Computed values

HSE06 on r2SCAN geometries gives an H atom (neighbours Zn at 1.64 Å (which has 3 O), Ga at 1.86 Å (4 O); nearest O at 2.41 and 2.54 Å) at interstitial H (charge -1; as H on metal; nearest metals Zn at 1.6 Å, Ga at 1.9 Å, Ga at 3.0 Å, Ga at 3.1 Å and Ga at 3.2 Å) in amorphous In-Ga-Zn-O (In:Ga:Zn = 1:2:1) (remark: such values missed their lab check, which had only other elements; a learned potential made the glass; usually not the lowest form at this charge) a ²H QCC (C_Q) of 0.063 MHz and an electric field gradient asymmetry parameter of 0.33.
LAK on r2SCAN geometries predicts that an H atom (of a hydroxyl; nearest O at 0.974 and 2.07 Å; its O has Ga at 1.89 Å (which has 4 O), Ga at 2.03 Å (6 O)) at interstitial H (charge +1; as a hydroxyl; nearest metals Ga at 2.3 Å, Ga at 2.5 Å, Ga at 2.5 Å, Ga at 2.7 Å and Ga at 3.2 Å) in amorphous ternary oxide containing indium and gallium in a mole ratio of 1 to 5 (remark: such values missed their lab check, which had only other elements; a learned potential made the glass) has a ²H QCC (C_Q) of 0.265 MHz and an electric field gradient asymmetry parameter of 0.10.
HSE06 on r2SCAN geometries predicts that an H atom (neighbours In at 1.84 Å (which has 4 O), In at 2.10 Å (5 O); nearest O at 2.47 and 2.63 Å; H at 2.12 Å) at an O vacancy holding two H (charge 0; as two H on metals; the missing O was bonded to 3 In and 1 Zn; nearest metals Zn at 2.3 Å, In at 2.3 Å, In at 2.4 Å, In at 2.5 Å and In at 3.0 Å) in amorphous In-Ga-Zn-O (In:Ga:Zn = 1:3:6) (remark: such values missed their lab check, which had only other elements; a learned potential made the glass) has a ²H QCC (C_Q) of 0.041 MHz and an electric field gradient asymmetry parameter of 0.62.
r²SCAN gives an H atom (neighbours Ga at 1.69 Å (which has 4 O), In at 2.30 Å (5 O), In at 2.32 Å (5 O); nearest O at 2.66 and 2.72 Å) at an O vacancy holding one H (charge +1; as H on metal; the missing O was bonded to 3 In and 1 Ga; nearest metals Ga at 1.8 Å, In at 2.2 Å, In at 2.3 Å, In at 2.8 Å and Ga at 3.4 Å) in amorphous ternary oxide containing indium and gallium in a mole ratio of 3 to 1 (remark: such values missed their lab check, which had only other elements; a learned potential made the glass) a ²H QCC (C_Q) of 0.050 MHz and an electric field gradient asymmetry parameter of 0.31.
HSE06 on r2SCAN geometries predicts that an H atom (neighbours Ga at 1.62 Å (which has 3 O), Ga at 1.92 Å (4 O); nearest O at 2.61 and 2.64 Å) at an O vacancy holding two H (charge +2; as one H on metal and a hydroxyl; the missing O was bonded to 3 Ga; nearest metals Ga at 1.7 Å, Ga at 2.1 Å, Ga at 2.9 Å, Ga at 3.3 Å and Ga at 3.4 Å) in amorphous Ga2O3 (remark: such values missed their lab check, which had only other elements; a learned potential made the glass) has a ²H QCC (C_Q) of 0.069 MHz and an electric field gradient asymmetry parameter of 0.35.
HSE06 on r2SCAN geometries predicts that an H atom (neighbours Ga at 1.60 Å (which has 3 O), Zn at 1.96 Å (4 O); nearest O at 2.74 and 2.81 Å) at an O vacancy holding one H (charge -1; as H on metal; the missing O was bonded to 2 Ga and 2 Zn; nearest metals Ga at 1.8 Å, Zn at 2.2 Å, Ga at 2.4 Å, Zn at 3.3 Å and Ga at 3.6 Å) in amorphous In-Ga-Zn-O (In:Ga:Zn = 1:3:2) (remark: such values missed their lab check, which had only other elements; a learned potential made the glass; metals trap two of the electrons, and in HSE06 such forms are almost never as stable as charge +1) has a ²H QCC (C_Q) of 0.084 MHz and an electric field gradient asymmetry parameter of 0.07.
LAK on r2SCAN geometries gives an H atom (neighbours Zn at 1.67 Å (which has 3 O), In at 2.02 Å (5 O); nearest O at 2.49 and 2.65 Å) at an O vacancy with one H 2.4 Å away (charge -1; as H on metal; the missing O was bonded to 1 In, 1 Ga and 2 Zn; the metals nearest to the vacant site are In at 1.7 Å, In at 1.9 Å, Ga at 2.5 Å, In at 2.5 Å and In at 3.4 Å) in amorphous In-Ga-Zn-O (In:Ga:Zn = 3:2:1) (remark: such values missed their lab check, which had only other elements; a learned potential made the glass; it may ionize in a larger cell; metals trap two of the electrons, and in HSE06 such forms are almost never as stable as charge +1) a ²H QCC (C_Q) of 0.053 MHz and an electric field gradient asymmetry parameter of 0.31.
HSE06 on r2SCAN geometries predicts that an H atom (of a hydroxyl; nearest O at 0.965 and 2.49 Å; its O has Zn at 1.93 Å (which has 4 O), In at 2.22 Å (7 O)) at interstitial H (charge -1; as a hydroxyl; nearest metals Zn at 2.5 Å, In at 2.6 Å, Zn at 2.9 Å, In at 2.9 Å and Zn at 3.4 Å) in amorphous In-Ga-Zn oxide (In:Ga:Zn = 1:1:4) (remark: such values missed their lab check, which had only other elements; a learned potential made the glass; metals trap two of the electrons, and in HSE06 such forms are almost never as stable as charge +1; includes a lasting rearrangement of the glass) has a ²H QCC (C_Q) of 0.308 MHz and an electric field gradient asymmetry parameter of 0.07.
HSE06 on r2SCAN geometries predicts that an H atom (of a hydroxyl; nearest O at 0.972 and 2.93 Å; its O has Zn at 1.98 Å (which has 4 O), Zn at 1.98 Å (4 O), Zn at 2.15 Å (5 O)) at interstitial H (charge -1; as a hydroxyl; nearest metals Zn at 2.4 Å, Zn at 2.5 Å, Zn at 2.5 Å, Zn at 2.8 Å and Zn at 3.1 Å) in amorphous Ga-Zn oxide (Ga:Zn = 1:5) (remark: such values missed their lab check, which had only other elements; a learned potential made the glass; it may ionize in a larger cell; metals trap two of the electrons, and in HSE06 such forms are almost never as stable as charge +1) has a ²H QCC (C_Q) of 0.284 MHz and an electric field gradient asymmetry parameter of 0.04.
LAK on r2SCAN geometries predicts that an H atom (neighbours In at 1.93 Å (which has 5 O), In at 2.08 Å (5 O); nearest O at 2.81 and 2.84 Å) at an O vacancy holding one H (charge +1; as H on metal; the missing O was bonded to 4 In; nearest metals In at 2.1 Å, In at 2.2 Å, In at 2.3 Å, In at 2.8 Å and In at 3.8 Å) in amorphous In-Ga-Zn-O (In:Ga:Zn = 4:1:1) (remark: such values missed their lab check, which had only other elements; a learned potential made the glass) has a ²H QCC (C_Q) of 0.051 MHz and an electric field gradient asymmetry parameter of 0.12.
HSE06 on r2SCAN geometries gives an H atom (of a hydroxyl; nearest O at 0.968 and 2.14 Å; its O has Zn at 2.05 Å (which has 4 O), In at 2.16 Å (4 O)) at interstitial H (charge -1; as a hydroxyl; nearest metals Zn at 2.4 Å, Zn at 2.5 Å, In at 2.6 Å, Ga at 2.9 Å and Ga at 3.3 Å) in amorphous In-Ga-Zn-O (In:Ga:Zn = 2:3:1) (remark: such values missed their lab check, which had only other elements; a learned potential made the glass; metals trap two of the electrons, and in HSE06 such forms are almost never as stable as charge +1; includes a lasting rearrangement of the glass) a ²H QCC (C_Q) of 0.296 MHz and an electric field gradient asymmetry parameter of 0.02.
r²SCAN predicts that an H atom (neighbours Ga at 1.58 Å (which has 3 O), Zn at 1.78 Å (4 O); nearest O at 2.38 and 2.61 Å) at an O vacancy holding two H (charge +2; as one H on metal and a hydroxyl; the missing O was bonded to 2 Ga and 2 Zn; nearest metals Ga at 1.7 Å, Ga at 2.3 Å, Zn at 2.4 Å, Zn at 2.5 Å and Ga at 3.5 Å) in amorphous ternary oxide containing gallium and zinc in a mole ratio of 2 to 1 (remark: such values missed their lab check, which had only other elements; a learned potential made the glass) has a ²H QCC (C_Q) of 0.093 MHz and an electric field gradient asymmetry parameter of 0.18.
r²SCAN gives an H atom (neighbours Ga at 1.59 Å (which has 3 O), Ga at 1.93 Å (5 O); nearest O at 2.46 and 2.58 Å) at an O vacancy holding one H (charge -1; as H on metal; the missing O was bonded to 1 In and 3 Ga; nearest metals Ga at 1.8 Å, Ga at 2.0 Å, In at 2.5 Å, Ga at 2.5 Å and Ga at 3.1 Å) in amorphous In-Ga-Zn oxide (In:Ga:Zn = 1:4:1) (remark: such values missed their lab check, which had only other elements; a learned potential made the glass; metals trap two of the electrons, and in HSE06 such forms are almost never as stable as charge +1) a ²H QCC (C_Q) of 0.086 MHz and an electric field gradient asymmetry parameter of 0.12.
r²SCAN gives an H atom (neighbours Zn at 1.70 Å (which has 4 O), In at 1.85 Å (5 O); nearest O at 2.36 and 2.43 Å) at an O vacancy with one H 2.9 Å away (charge -1; as H on metal; the missing O was bonded to 2 In, 1 Ga and 1 Zn; the metals nearest to the vacant site are In at 1.4 Å, Ga at 1.7 Å, In at 2.5 Å, Zn at 2.5 Å and In at 3.6 Å) in amorphous In-Ga-Zn oxide (In:Ga:Zn = 3:1:1) (remark: such values missed their lab check, which had only other elements; a learned potential made the glass; metals trap two of the electrons, and in HSE06 such forms are almost never as stable as charge +1) a ²H QCC (C_Q) of 0.080 MHz and an electric field gradient asymmetry parameter of 0.01.
r²SCAN gives an H atom (neighbours Zn at 1.63 Å (which has 3 O), Zn at 1.69 Å (3 O); nearest O at 2.29 and 2.58 Å) at an O vacancy with one H 3.9 Å away (charge -1; as H on metal; the missing O was bonded to 4 Zn; the metals nearest to the vacant site are Zn at 1.6 Å, Zn at 1.8 Å, Zn at 1.9 Å, Zn at 2.1 Å and Zn at 2.9 Å) in amorphous ternary oxide containing gallium and zinc in a mole ratio of 1 to 2 (remark: such values missed their lab check, which had only other elements; a learned potential made the glass; it may ionize in a larger cell; metals trap two of the electrons, and in HSE06 such forms are almost never as stable as charge +1) a ²H QCC (C_Q) of -0.050 MHz and an electric field gradient asymmetry parameter of 0.79.
r²SCAN gives an H atom (of a hydroxyl; nearest O at 0.968 and 2.08 Å; its O has In at 2.15 Å (which has 5 O), In at 2.38 Å (4 O)) at interstitial H (charge -1; as a hydroxyl; nearest metals In at 2.8 Å, In at 2.8 Å, In at 3.0 Å, In at 3.0 Å and In at 3.2 Å) in amorphous ternary oxide containing indium and gallium in a mole ratio of 2 to 1 (remark: such values missed their lab check, which had only other elements; a learned potential made the glass; metals trap two of the electrons, and in HSE06 such forms are almost never as stable as charge +1; includes a lasting rearrangement of the glass) a ²H QCC (C_Q) of 0.293 MHz and an electric field gradient asymmetry parameter of 0.07.
LAK on r2SCAN geometries predicts that an H atom (of a hydroxyl; nearest O at 0.986 and 1.80 Å; its O has Zn at 2.02 Å (which has 4 O), In at 2.21 Å (6 O), In at 2.42 Å (5 O)) at interstitial H (charge -1; as a hydroxyl; nearest metals Zn at 2.5 Å, Zn at 2.5 Å, Zn at 2.6 Å, Zn at 2.7 Å and In at 2.9 Å) in amorphous ternary oxide containing indium and zinc in a mole ratio of 1 to 5 (remark: such values missed their lab check, which had only other elements; a learned potential made the glass; it may ionize in a larger cell; metals trap two of the electrons, and in HSE06 such forms are almost never as stable as charge +1; includes a lasting rearrangement of the glass) has a ²H QCC (C_Q) of 0.231 MHz and an electric field gradient asymmetry parameter of 0.03.
r²SCAN predicts that an H atom (neighbours In at 1.78 Å (which has 4 O), In at 2.00 Å (5 O); nearest O at 2.55 and 2.58 Å) at an O vacancy holding one H (charge -1; as H on metal; the missing O was bonded to 3 In; nearest metals In at 1.9 Å, In at 2.0 Å, In at 2.7 Å, Zn at 3.0 Å and Zn at 3.1 Å) in amorphous ternary oxide containing indium and zinc in a mole ratio of 2 to 1 (remark: such values missed their lab check, which had only other elements; a learned potential made the glass; it may ionize in a larger cell; metals trap two of the electrons, and in HSE06 such forms are almost never as stable as charge +1) has a ²H QCC (C_Q) of 0.061 MHz and an electric field gradient asymmetry parameter of 0.27.
r²SCAN gives an H atom (neighbours In at 1.83 Å (which has 4 O), In at 2.01 Å (5 O); nearest O at 2.33 and 2.46 Å) at an O vacancy holding one H (charge -1; as H on metal; the missing O was bonded to 3 In and 1 Ga; nearest metals Ga at 1.7 Å, In at 2.0 Å, In at 2.4 Å, In at 2.7 Å and In at 2.9 Å) in amorphous ternary oxide containing indium and gallium in a mole ratio of 1 to 1 (remark: such values missed their lab check, which had only other elements; a learned potential made the glass; the structure isn't a minimum in HSE06; it may ionize in a larger cell; metals trap two of the electrons, and in HSE06 such forms are almost never as stable as charge +1) a ²H QCC (C_Q) of 0.045 MHz and an electric field gradient asymmetry parameter of 0.55.
LAK on r2SCAN geometries gives an H atom (neighbours Zn at 1.70 Å (which has 3 O), Zn at 1.73 Å (3 O), Zn at 2.21 Å (4 O); nearest O at 2.60 and 2.62 Å) at an O vacancy holding one H (charge -1; as H on metal; the missing O was bonded to 1 In, 1 Ga and 2 Zn; nearest metals Ga at 1.7 Å, Zn at 1.9 Å, In at 2.1 Å, Zn at 2.2 Å and Zn at 3.4 Å) in amorphous InGaZnO4 generated with a cooling rate of 270 K/ps (remark: such values missed their lab check, which had only other elements; a learned potential made the glass; metals trap two of the electrons, and in HSE06 such forms are almost never as stable as charge +1) a ²H QCC (C_Q) of 0.064 MHz and an electric field gradient asymmetry parameter of 0.06.
r²SCAN predicts that an H atom (of a hydroxyl; nearest O at 0.998 and 1.68 Å; its O has In at 2.18 Å (which has 5 O), In at 2.20 Å (6 O), Zn at 2.38 Å (5 O)) at interstitial H (charge +1; as a hydroxyl; nearest metals Zn at 2.4 Å, Ga at 2.4 Å, In at 2.4 Å, In at 2.5 Å and Zn at 2.6 Å) in amorphous In-Ga-Zn oxide (In:Ga:Zn = 5:1:3) (remark: such values missed their lab check, which had only other elements; a learned potential made the glass) has a ²H QCC (C_Q) of 0.192 MHz and an electric field gradient asymmetry parameter of 0.07.
r²SCAN gives an H atom (of a hydroxyl; nearest O at 0.971 and 2.02 Å; its O has Zn at 2.01 Å (which has 4 O), Zn at 2.01 Å (5 O), Zn at 2.04 Å (4 O)) at interstitial H (charge +1; as a hydroxyl; nearest metals Zn at 2.2 Å, Zn at 2.3 Å, Zn at 2.5 Å, Zn at 2.7 Å and Zn at 2.7 Å) in amorphous ternary oxide containing indium and zinc in a mole ratio of 1 to 3 (remark: such values missed their lab check, which had only other elements; a learned potential made the glass) a ²H QCC (C_Q) of 0.278 MHz and an electric field gradient asymmetry parameter of 0.04.
r²SCAN gives an H atom (neighbours Ga at 1.58 Å (which has 3 O), Ga at 2.13 Å (4 O); nearest O at 2.35 and 2.74 Å) at an O vacancy holding one H (charge +1; as H on metal; the missing O was bonded to 3 Ga; nearest metals Ga at 1.9 Å, Ga at 2.0 Å, Ga at 2.1 Å, Ga at 3.0 Å and Ga at 3.5 Å) in amorphous Ga-Zn oxide (Ga:Zn = 5:1) (remark: such values missed their lab check, which had only other elements; a learned potential made the glass) a ²H QCC (C_Q) of 0.082 MHz and an electric field gradient asymmetry parameter of 0.16.
HSE06 on r2SCAN geometries predicts that an H atom (neighbours Zn at 1.67 Å (which has 4 O), Zn at 1.96 Å (4 O), In at 1.96 Å (6 O); nearest O at 2.34 and 2.43 Å) at interstitial H (charge -1; as H on metal; nearest metals Zn at 1.7 Å, Zn at 2.0 Å, In at 2.0 Å, In at 2.8 Å and Zn at 3.3 Å) in amorphous ternary oxide containing indium and zinc in a mole ratio of 1 to 2 (remark: such values missed their lab check, which had only other elements; a learned potential made the glass; it may ionize in a larger cell; usually not the lowest form at this charge) has a ²H QCC (C_Q) of 0.046 MHz and an electric field gradient asymmetry parameter of 0.80.